DFT results

r2SCAN meta-GGA run on Ba2YBiO6 (C2/m) finished: mean electron effective mass = 0.53 electron masses
r2SCAN+rVV10 run on Ca₂Cl₇Cs₂Tl (I4/mmm, #139) finished: electrons per atom (filled shells, Cs 5p) = 6.0, band centre from the valence band top (filled shells, Cs 5p) = -5.98 eV, electrons per atom (filled shells, Tl 6s) = 2.0, band centre from the valence band top (filled shells, Tl 6s) = -2.91 eV, electrons per atom (filled shells, Tl 6p) = 0.6, electrons per atom (filled shells, Cl 3p) = 5.7
r2SCAN meta-GGA run on Na4UO2(CO3)3 (P-3c1) finished: distance to the next conduction band = 0.00 eV, hole density of states mass = 35 m_e, effective density of valence states at 300 K = 5.1e+21 per cm³, distance to the next valence band = 0.00 eV
r2SCAN+U run on Ge₂MnO₆ (C2/c, #15) finished: electron density of states mass = 5.0 m_e, effective density of conduction states at 300 K = 2.8e+20 per cm³, distance to the next conduction band of its spin = 0.01 eV, hole mass = 6.1 m_e, hole density of states mass = 6.7 m_e, effective density of valence states at 300 K = 4.3e+20 per cm³
r2SCAN meta-GGA run on Ge₃LaSc (P6₃/mmc, #194) finished: mean Bader charge (La) = 1.57 e, mean Bader charge (Sc) = 1.43 e, mean Bader charge (Ge) = -1.00 e
r2SCAN meta-GGA run on Mn₆ScSn₆ (P6/mmm, #191) finished: electrons per atom (filled shells, Sn 5p) = 3.0, band centre from the Fermi level (filled shells, Sn 5p) = -3.30 eV
r2SCAN meta-GGA run on Al₃AuSr₂ (Fmmm, #69) finished: permittivity at 633 nm (ε1) = -8.9, permittivity at 633 nm (ε2) = 5.8
r2SCAN meta-GGA run on Ag₇NbS₆ (P1, #1) finished: nearest neighbours (Nb–S) = 2.31 Å, nearest neighbours (Ag–S) = 2.40 Å
r2SCAN meta-GGA run on Al₂Ga₉Mg₃ (Immm, #71) finished: bulk modulus = 62 GPa
r2SCAN meta-GGA run on GaInMgO₄ (R3m, #160) finished: electrons per atom (filled shells, Ga 4p) = 0.8, band centre from the valence band top (filled shells, Ga 4p) = -3.38 eV, electrons per atom (filled shells, O 2p) = 5.1, band centre from the valence band top (filled shells, O 2p) = -1.79 eV
r2SCAN meta-GGA run on CaS₂ (I4/mcm, #140) finished: field gradient Vzz (Ca) = 0.046 ×10²¹ V/m², field gradient's asymmetry (Ca) = 0.00, quadrupole coupling size (Ca) = 0.045 MHz, highest NQR line (Ca) = 0.010 MHz, field gradient Vzz (S) = 26.1 ×10²¹ V/m², field gradient's asymmetry (S) = 0.02
r2SCAN meta-GGA run on Ca₂FeRhSn₄ (Amm2, #38) finished: mean Bader basin volume (Ca) = 14.3 Å³, mean Bader basin volume (Fe) = 17.6 Å³, mean Bader basin volume (Rh) = 23.1 Å³, mean Bader basin volume (Sn) = 27.6 Å³